First-principles data

We ran GGA-PBEsol on antipolar orthorhombic (Pbca) Hf₀.₂₅Zr₀.₇₅O₂ doped with 6.25 cat.% Ti (stress-free, one quasi-random Zr23Hf7Ti2O64 cell) (remark: not checked against measurements) and found that its shortest pseudocubic lattice parameter is 4.994 angstrom, its intermediate pseudocubic lattice parameter is 5.050 angstrom and its largest of the three pseudocubic cell lengths is 5.224 angstrom.
When an S atom (bonded to 2 O, and to O of the surface) of intact adsorbed SO2 on hydroxylated monoclinic HfO₂(1̄11) surface (2.3 terminal OH/nm², 2.3 bridging OH/nm²) (coverage 0.76 per nm²) is calculated with r2SCAN+rVV10, the S–O bond length is 1.51 angstrom, the d(S–O_surf) is 1.65 angstrom and the vertical distance above the highest heavy atom of the adsorbate-free surface is 0.6 angstrom.
We ran HSE06 on r2SCAN geometries on H interstitial at the As-core 90° Shockley partial dislocation in AlAs [F4̄3m] (Burgers vector 1/6⟨112⟩, line along ⟨110⟩, glide plane (111), core structure: glide set, with the double-period reconstruction, one defect per 16.1 Å of line) (remark: not checked against measurements) and found that its thermodynamically stable defect charge state at the core, midgap Fermi level is -1 e, its lowest-formation-energy charge state in the bulk crystal, EF at midgap is -1 e and its charge transition level ε(+1/-1) in the bulk, relative to the VBM is 1.04 eV.
When boron incorporated on the silicon sublattice next to magnesium incorporated on the silicon sublattice (BSi–MgSi) in low quartz (SiO₂) (charge -1, atom: B with 3 O at 1.36 to 1.38 Å, part of the defect) is calculated with r2SCAN ΔSCF (remark: such values missed their lab check, which had only other elements), the B 1s XPS chemical shift vs. B on the Si site (q = -1) is 1.08 eV, the initial-state B 1s binding-energy shift with respect to the B_Si defect with charge -1 is 1.01 eV and the core-hole screening contribution to the B 1s binding-energy shift with respect to substitutional B_Si with charge -1 is 0.07 eV.